Calculated properties

Nb on Si's site in alpha-quartz SiO2 (space group P3221) (charge 0, spin 1/2, about C2 symmetry, nucleus: Si with 4 O at 1.60 to 1.62 Å, 3.22 Å from the atom with the most spin, mean of 2 alike) was studied in DFT-HSE06 (remark: the isotropic part lacks core polarization), where its isotropic ²⁹Si hyperfine coupling a equals -15.9 MHz and its axial ²⁹Si hyperfine coupling b (A∥ = a + 2b) equals -1.16 MHz. Within DD-PBE0 on HSE06 geometries, interstitial O next to interstitial H in Si (charge 0, spin 1/2, about Cs symmetry, nucleus: Si with 4 Si at 2.34 to 2.36 Å, 5.67 Å from the atom with the most spin) (remark: this charge is never the stable one; probably depends on the cell's size; the isotropic part lacks core polarization) is found to have an isotropic ²⁹Si hyperfine coupling a of -23.5 MHz and an axial ²⁹Si hyperfine coupling b (A∥ = a + 2b) of -0.40 MHz. A Cu-on-Si substitution in zincblende Si₀.₅Ge₀.₅ (space group F4̄3m) (an ordered alloy, charge -2, spin 1/2, about Cs symmetry, nucleus: Si with 4 Ge at 2.41 Å, 5.88 Å from the atom with the most spin, mean of 2 alike) was studied in DFT-HSE06 (remark: the isotropic part lacks core polarization), where its isotropic ²⁹Si hyperfine coupling a equals -28.7 MHz and its axial ²⁹Si hyperfine coupling b (A∥ = a + 2b) equals -4.56 MHz. A Cr-on-Si substitution in 4H-SiC (4H polytype, charge +1, spin 1/2, on the hexagonal site of Si, about C1 symmetry, nucleus: Si with 4 C at 1.87 to 1.91 Å, 3.1 Å from the atom with the most spin, the lower in isotropic coupling's size of 2 such) was studied in DFT-HSE06 (remark: the isotropic part lacks core polarization), where its isotropic ²⁹Si hyperfine coupling a equals -12.9 MHz and its axial ²⁹Si hyperfine coupling b (A∥ = a + 2b) equals -1.15 MHz. Within PBEsol on HSE06 geometries, a B-on-Si substitution in beta-Si₃N₄ (charge 0, spin 1/2, about Cs symmetry, nucleus: Si with 4 N at 1.72 to 1.81 Å, 1.81 Å from the atom with the most spin, mean of 2 alike) (remark: the isotropic part lacks core polarization) is found to have an isotropic ²⁹Si hyperfine coupling a of 18.5 MHz and an axial ²⁹Si hyperfine coupling b (A∥ = a + 2b) of 0.23 MHz. A Si vacancy next to an O vacancy in sinoite (Si₂N₂O) (charge -3, spin 1/2, about C1 symmetry, nucleus: Si with 3 N at 1.74 to 1.76 Å, with the most spin) was studied in DD-PBE0 on HSE06 geometries (remark: the isotropic part lacks core polarization), where its isotropic ²⁹Si hyperfine coupling a equals -1121 MHz and its axial ²⁹Si hyperfine coupling b (A∥ = a + 2b) equals -63.1 MHz.